With GW (G0W0 from PBE), we obtain for delafossite copper aluminum dioxide (space group R-3m, No. 166) a calculated band gap of 3.18 eV.
With HSE06@PBE, we obtain for RbCa4AsO3 (space group P-6m2, No. 187) (uniaxial strain ∥ [0001]: +0.8%) a calculated band gap of 2.02 eV.
Calculations on Ga5AlN6 (space group P3m1, No. 156) with r2SCAN yield a calculated smallest direct gap of 2.607 eV.
Calculations on GeSi3 (space group C2, No. 5) with MACE-MPA-0 (machine-learned potential) yield a volume of 22.2 Å³ per atom.
With PBE, we obtain for PbSn3S4 (space group R-3m, No. 166) a bulk modulus of 53 GPa.
With LDA, we obtain for CoPSe3 (space group R-3) a density of states within about 0.2 eV of the Fermi level of 0.359 states/eV per atom.
Calculations on RuCoAl2 (space group I4mm) with MACE-MPA-0 (machine-learned potential) yield a bulk modulus of 190 GPa.
With RPBE, we obtain for MgZn4Se2Te3 (space group I-4m2, No. 119) a volume of 29.7 Å³ per atom.
With PBEsol, we obtain for ZrSiC2 (space group R3m) a hole mass (harmonic mean over directions) of 0.892 m_e.
Calculations on LiTi8O13 (space group R-3, No. 148) (at a pressure of 8 GPa) with PBE yield a calculated band gap of 0.00 eV.
Calculations on Sr2SnTiO6 (space group I4/m) with PBE yield a static dielectric constant of 35.5.
With r2SCAN, we obtain for InAlP2 (space group P-4m2, No. 115) (uniaxial strain ∥ [001]: +1%) a calculated smallest direct gap of 2.149 eV. In the lab, Al0.5In0.5P (alloy, F-43m) shows a smallest direct gap of 2.61 eV (film, 6e+17 carriers per cm³, p-type cladding layer in laser structure, photoreflectance).
With GLLB-SC, we obtain for Pb2ScTaO6 (space group P4/mmm) (at 8 GPa) (remark: doubtful) a mean electron effective mass of 0.57 electron masses.
With PBE, we obtain for SnSiP2 (space group P3m1) a hole mass (harmonic mean over directions) of 0.409 m_e, an elastic constant C11 of 99.17 GPa, an elastic constant C12 of 24.60 GPa, an elastic constant C13 of 0.67 GPa and an elastic constant C33 of 4.52 GPa.
With HSE06@PBE, we obtain for Zn2Al2O5 (space group P63/mmc, No. 194) a calculated smallest direct gap of 4.049 eV.
Calculations on W2S3Se (space group P3m1) with HSE06@PBE yield a calculated smallest direct gap of 2.011 eV.
Calculations on ScBiRu2O6 (space group R3, No. 146) with MACE-MPA-0 (machine-learned potential) (remark: without LO-TO splitting) yield a highest zone-center phonon frequency of 495 cm⁻¹.
With r2SCAN, we obtain for zinc blende SiGe (space group F-43m, No. 216) (remark: doubtful: it includes the strain energy of another functional's geometry) a formation energy of 0.02 eV per atom.
Calculations on Sr4FeWO8 (space group Cmmm, No. 65) with PBE+U yield a formation energy of -2.77 eV per atom.
Calculations on 3R beta-indium sesquiselenide with r2SCAN+D3(BJ) yield a calculated smallest direct gap of 0.699 eV. In experiments on it, the smallest direct gap is 1.16 eV (β, in the basal plane, 300 K, optical absorption).
Calculations on a nanosheet of SnSSe with rSCAN (remark: doubtful) yield an ionization potential of 6.76 eV.
Calculations on V3Sb2Se3 (space group P-62m, No. 189) (uniaxial strain ∥ [0001]: +2.4%) with AM05 yield a density of states within about 0.2 eV of the Fermi level of 0.856 states/eV per atom, a spin polarisation near the Fermi level of 52.54 % and a largest spin moment on one atom of 1.053 μB.
With LDA, we obtain for GaBN2 (space group P3m1, No. 156) a formation energy of -0.68 eV per atom.
Calculations on YGa5 (space group P6/mmm) with PBE yield a formation energy of -0.18 eV per atom.